DFT results

According to r²SCAN, Fe4NaSb12 skutterudite has a states at the Fermi level per eV per atom of its element (Fe 3d) of 0.72, a states at the Fermi level per eV per atom of its element (Sb 5s) of 0.026 and a states at the Fermi level per eV per atom of its element (Sb 5p) of 0.20.
At the r2SCAN+rVV10 level, Hg2GaBr (P21/m) shows a states at the Fermi level per eV per atom of its element (Hg 5d) of 0.003, a states at the Fermi level per eV per atom of its element (Ga 4s) of 0.011, a states at the Fermi level per eV per atom of its element (Ga 4p) of 0.093 and a states at the Fermi level per eV per atom of its element (Br 4p) of 0.025.